First-principles data

1. NiIn [P3m1], on the lattice of AgIn: DFT (PBEsol) DOS spin polarization near E_F -39.00 %, maximum local spin moment 0.221 μ_B
2. Ni7Ge2Si2 [P3m1], at 4 GPa: DFT (PBEsol) volume change -1.970 %